harmonic transition-state theory on r²SCAN+rVV10//rev-vdW-DF2 gives *Ti(NH)F3 → *Ti(NH)F2 + *F on the N/Ti-terminated TiN(100) facet (remark: the same calculation in rev-vdW-DF2 missed its lab check on barriers) a log10 of the forward rate constant in s⁻¹ (200 °C) of -5.5, a log10 of the forward rate constant in s⁻¹ (300 °C) of -2.1, a log10 of the forward rate constant in s⁻¹ (400 °C) of 0.3 and a log10 of the backward rate constant in s⁻¹ (300 °C, per site at unit coverages) of 5.3.
harmonic transition-state theory on r²SCAN+rVV10//rev-vdW-DF2 gives the reaction CH2C* → CHC* + H* on Rh(211) (remark: the same calculation in rev-vdW-DF2 missed its lab check on barriers; the slab's lower magnetic state isn't used) a log10 of the forward rate constant in s⁻¹ (200 °C) of 11.0, a log10 of the forward rate constant in s⁻¹ (300 °C) of 11.3, a log10 of the forward rate constant in s⁻¹ (400 °C) of 11.5 and a log10 of the backward rate constant in s⁻¹ (300 °C, per site at unit coverages) of 5.4.
harmonic transition-state theory on RPBE//rev-vdW-DF2 predicts that cyclo[CH(SiCl2)CHCHCHCH](ads) → cyclo[CH(SiCl)CHCHCHCH](ads) + Cl(ads) on the Si-terminated (111) surface of C54-TiSi2 has a log10 of the forward rate constant in s⁻¹ (200 °C) of 12.0, a log10 of the forward rate constant in s⁻¹ (300 °C) of 12.2, a log10 of the forward rate constant in s⁻¹ (400 °C) of 12.3 and a log10 of the backward rate constant in s⁻¹ (300 °C, per site at unit coverages) of 11.6.
harmonic transition-state theory on rev-vdW-DF2 gives the dissociation step *CHCC → *CH + *C2 on the (0001) facet of Co (remark: this method missed its lab check on barriers) a log10 of the forward rate constant in s⁻¹ (200 °C) of 1.6, a log10 of the forward rate constant in s⁻¹ (300 °C) of 3.6, a log10 of the forward rate constant in s⁻¹ (400 °C) of 4.9 and a log10 of the backward rate constant in s⁻¹ (300 °C, per site at unit coverages) of 4.8.
harmonic transition-state theory on rev-vdW-DF2 predicts that the reaction CH3CH2CH2* → CH3CH2CH* + H* on Sc/Si-terminated ScSi(010) (axes c < a < b) (remark: this method missed its lab check on barriers; the program warned about an electronic state) has a log10 of the forward rate constant in s⁻¹ (200 °C) of -2.3, a log10 of the forward rate constant in s⁻¹ (300 °C) of 0.4, a log10 of the forward rate constant in s⁻¹ (400 °C) of 2.4 and a log10 of the backward rate constant in s⁻¹ (300 °C, per site at unit coverages) of 6.1.
harmonic transition-state theory on optB88-vdW//rev-vdW-DF2 gives the surface reaction Al(N(CH3)2)2I(ads) → Al(N(CH3)2)I(ads) + N(CH3)2(ads) on Al3Sc(111) with mixed Al/Sc termination (remark: the same calculation in rev-vdW-DF2 missed its lab check on barriers) a log10 of the forward rate constant in s⁻¹ (200 °C) of 6.1, a log10 of the forward rate constant in s⁻¹ (300 °C) of 7.4, a log10 of the forward rate constant in s⁻¹ (400 °C) of 8.2, a log10 of the backward rate constant in s⁻¹ (300 °C, per site at unit coverages) of 7.2 and a log10 of the reaction probability per collision from the gas (300 °C) of 0.0.
harmonic transition-state theory on optB88-vdW//rev-vdW-DF2 gives the reaction Ti(N(CH3)2)2Cl2* + Al(N(CH3)2)2* → Al(N(CH3)2)2Cl* + Ti(N(CH3)2)2Cl* on Al-terminated γ-TiAl(110) (remark: the same calculation in rev-vdW-DF2 missed its lab check on barriers; close to its periodic image, so may depend on the cell's size; a lower minimum lies just before the saddle) a log10 of the forward rate constant in s⁻¹ (200 °C, per site at unit coverages) of 8.2, a log10 of the forward rate constant in s⁻¹ (300 °C, per site at unit coverages) of 9.1 and a log10 of the forward rate constant in s⁻¹ (400 °C, per site at unit coverages) of 9.7.
harmonic transition-state theory on RPBE//rev-vdW-DF2 predicts that CCHCHCHCC(ads) → CCCHCHCC(ads) + H(ads) on the Mo(321) surface has a log10 of the forward rate constant in s⁻¹ (200 °C) of 3.7, a log10 of the forward rate constant in s⁻¹ (300 °C) of 5.4, a log10 of the forward rate constant in s⁻¹ (400 °C) of 6.6 and a log10 of the backward rate constant in s⁻¹ (300 °C, per site at unit coverages) of 1.0.
harmonic transition-state theory on optB88-vdW//rev-vdW-DF2 gives the reaction Al(N(CH3)2)2(EtCp)* → Al(N(CH3)2)(EtCp)* + N(CH3)2* on Al/Co-terminated CoAl(110) (remark: the same calculation in rev-vdW-DF2 missed its lab check on barriers) a log10 of the forward rate constant in s⁻¹ (200 °C) of 2.0, a log10 of the forward rate constant in s⁻¹ (300 °C) of 3.8, a log10 of the forward rate constant in s⁻¹ (400 °C) of 5.1, a log10 of the backward rate constant in s⁻¹ (300 °C, per site at unit coverages) of 3.3 and a log10 of the reaction probability per collision from the gas (300 °C) of 0.0.
harmonic transition-state theory on r²SCAN+rVV10//rev-vdW-DF2 predicts that the reaction HCHO* → CH2* + O* on Cu(111) (remark: the same calculation in rev-vdW-DF2 missed its lab check on barriers) has a log10 of the forward rate constant in s⁻¹ (200 °C) of 0.5, a log10 of the forward rate constant in s⁻¹ (300 °C) of 2.6, a log10 of the forward rate constant in s⁻¹ (400 °C) of 4.1, a log10 of the backward rate constant in s⁻¹ (300 °C, per site at unit coverages) of 4.0 and a log10 of the reaction probability per collision from the gas (300 °C) of -9.1.
harmonic transition-state theory on optB88-vdW//rev-vdW-DF2 gives SiH2CH3* → CH3* + SiH2* on Si-terminated tetragonal WSi2(112) (remark: the same calculation in rev-vdW-DF2 missed its lab check on barriers) a log10 of the forward rate constant in s⁻¹ (200 °C) of 1.4, a log10 of the forward rate constant in s⁻¹ (300 °C) of 3.2, a log10 of the forward rate constant in s⁻¹ (400 °C) of 4.4 and a log10 of the backward rate constant in s⁻¹ (300 °C, per site at unit coverages) of 0.5.
harmonic transition-state theory on optB88-vdW//rev-vdW-DF2 gives Ta(CH3)2(ads) → Ta(CH3)(ads) + CH3(ads) on ε-TaN(10-11) (N termination) (remark: the same calculation in rev-vdW-DF2 missed its lab check on barriers) a log10 of the forward rate constant in s⁻¹ (200 °C) of 6.6, a log10 of the forward rate constant in s⁻¹ (300 °C) of 7.8, a log10 of the forward rate constant in s⁻¹ (400 °C) of 8.7 and a log10 of the backward rate constant in s⁻¹ (300 °C, per site at unit coverages) of 7.0.